Computed values

When an ordered alloy formed by replacing 1 out of every 6 Al atoms with Ga in AlN (aluminium nitride) (P63mc) (wurtzite, charge-neutral Al5GaN6 supercell, space group P31m, (10-10)[-12-10] shear, other stress components relaxed) is calculated with HSE06 on r2SCAN geometries (remark: not checked against measurements; earlier instabilities weren't tested), the ideal shear strength τ_max (estimated at the strain where the r2SCAN stress peaks) is 19.8 GPa. We ran GGA-PBEsol on WSi2 (tungsten silicide) (I4/mmm) (C11b structure, (110)[1-11] shear superimposed on a constant hydrostatic tensile stress of 2 GPa, other stress components relaxed, stress and strain relative to the hydrostatic state) (remark: not checked against measurements) and found that its theoretical shear strength at the first true-stress peak is 27.8 GPa and its engineering shear strain at peak shear stress is 24.5 %. When ZnO (zinc monoxide) (P63mc) (B4 structure, fully relaxed (pure) shear in the (0001)[1-100] system) is calculated with r²SCAN (remark: this method missed its lab check), the theoretical shear strength at the first true-stress peak is 8.28 GPa and the theoretical strength as a fraction of the shear modulus (τ_th/μ) is 0.211. We ran r²SCAN on Mo (molybdenum) (Im-3m) (shear plane (123), shear direction [-1-11], remaining stresses zero) (remark: this method missed its lab check) and found that its theoretical shear strength at the first true-stress peak is 16.4 GPa and its theoretical strength as a fraction of the shear modulus (τ_th/μ) is 0.122. When Si (elemental silicon) (Fd-3m) (shear plane (111), shear direction [11-2], isotropic tension held at 2 GPa, remaining stresses relaxed, with the hydrostatically expanded crystal as the stress and strain reference) is calculated with HSE06 on r2SCAN geometries (remark: not checked against measurements), the ideal shear strength τ_max (estimated at the strain where the r2SCAN stress peaks) is 9.57 GPa. When LiTaO3 (lithium metatantalate) (R3c) (LiNbO3-type phase, under pure shear stress on (0001) along [2-1-10]) is calculated with GGA-PBEsol (remark: the same calculation in r2SCAN missed its lab check), the theoretical shear strength at the first true-stress peak is 9.23 GPa. When an ordered alloy with Ga on 1 of 16 C sites in C (Fd-3m) (neutral C15Ga cell of symmetry F-43m, in shear on (111) along [11-2], other stresses relaxed) is calculated with r²SCAN (remark: not checked against measurements; earlier instabilities weren't tested), the theoretical shear strength at the first true-stress peak is 53.3 GPa, the engineering shear strain at peak shear stress is 22.8 % and the relative change in ideal shear strength τ_max vs. the pure host is -45.4 %. When W (Im-3m) (under a constant hydrostatic pressure of 8 GPa, in shear on (112) along [-1-11], other stresses relaxed, stress and strain counted from the hydrostatic state) is calculated with r²SCAN (remark: not checked against measurements), the theoretical shear strength at the first true-stress peak is 20.2 GPa and the engineering shear strain at peak shear stress is 17.5 %.